Simulation summary

SevenNet-0 (machine-learned potential) predicts that the (100) surface of CuS2 [Pnnm] (9.4 Å film) has a surface energy per unit area of 0.33 J/m2. LDA gives the MnCoP (010) surface [Pnma, no. 62] (5.1 Å film) (remark: doubtful: it includes the strain energy of another functional's geometry) a surface energy per unit area of 2.93 J/m2. PBE gives the CuPt-ordered GaAlAs2 (11-20) surface (8.0 Å film) (remark: doubtful: it includes the strain energy of another functional's geometry) a surface energy per unit area of 0.62 J/m2. LDA predicts that the epsilon-Cu3Sn (100) surface [Pmmn, no. 59] (4.3 Å film) (remark: doubtful: it includes the strain energy of another functional's geometry) has a surface energy per unit area of 1.55 J/m2. PBE predicts that the (111) surface of Cu2O [Pn-3m] (9.8 Å film) has a surface energy per unit area of 0.86 J/m2. PBE gives the WC-type TaN (11-20) surface (10.2 Å film) (remark: doubtful: it includes the strain energy of another functional's geometry) a surface energy per unit area of 3.12 J/m2. AM05 gives the C11b Ti2Pd (100) surface (6.2 Å film) (remark: doubtful: it includes the strain energy of another functional's geometry) a surface energy per unit area of 2.35 J/m2. TPSS predicts that the HfZrO4 (110) surface [I41/a, no. 88] (7.1 Å film) (remark: doubtful: it includes the strain energy of another functional's geometry) has a surface energy per unit area of 1.06 J/m2. PBE predicts that the (11-20) surface of GaAlNAs [P3m1] (5.3 Å film) (remark: doubtful: it includes the strain energy of another functional's geometry) has a surface energy per unit area of 0.39 J/m2. PBEsol gives the ZrCuSiP (100) surface [P4/nmm, no. 129] (5.3 Å film) a surface energy per unit area of 2.10 J/m2. SevenNet-l3i5 (machine-learned potential) predicts that the GaAl4Sb5 (100) surface [Imm2, no. 44] (4.4 Å film) has a surface energy per unit area of 0.42 J/m2. PET-MAD-S 1.6 (machine-learned potential) predicts that the (100) surface of Li3PS4 [I-42m] (11.1 Å film) has a surface energy per unit area of 0.53 J/m2. PBEsol predicts that the InTe (001) surface [Fm-3m, no. 225] (12.3 Å film) (remark: doubtful) has a surface energy per unit area of 0.26 J/m2. SevenNet-l3i5 (machine-learned potential) gives the (010) surface of NbW2Mo2 [Cm] (4.5 Å film) a surface energy per unit area of 2.67 J/m2. PBEsol gives the β-Si3N4 (0001) surface [P63/m, no. 176] (5.8 Å film) a surface energy per unit area of 2.80 J/m2. As measured, Si3N4 (phase not stated) has a mean surface energy of 1.8 J/m² (clean powder surface). PBEsol gives the CoAl (11-20) surface [P-6m2, no. 187] (8.1 Å film) a surface energy per unit area of 2.21 J/m2. PET-OMat-S (machine-learned potential) gives the (001) surface of Ca2InN [Cmcm] (7.5 Å film) a surface energy per unit area of 0.53 J/m2. SevenNet-0 (machine-learned potential) predicts that the ZrNbP (001) surface [Pnma, no. 62] (12.4 Å film) has a surface energy per unit area of 1.99 J/m2. PBE gives the rhombohedral Bi (11-20) surface (6.9 Å film) a surface energy per unit area of 0.37 J/m2. Experiment gives Bi (phase not stated) a mean surface energy of 0.5 J/m² (513 K). PBEsol predicts that the (010) surface of PbSO3 [P21/m] (5.3 Å film) has a surface energy per unit area of 0.30 J/m2. PBEsol predicts that the CSi7 (11-20) surface [P3m1, no. 156] (7.3 Å film) has a surface energy per unit area of 0.88 J/m2. PBEsol gives the Al6P4SbAs (010) surface [Cm, no. 8] (6.0 Å film) a surface energy per unit area of 1.00 J/m2. PBE gives the GeSc2Se2Te2 (100) surface [Imm2, no. 44] (5.6 Å film) (remark: doubtful: it includes the strain energy of another functional's geometry) a surface energy per unit area of 0.06 J/m2. PET-MAD-S 1.6 (machine-learned potential) predicts that the MnP-type WP (100) surface (11.4 Å film) has a surface energy per unit area of 2.45 J/m2.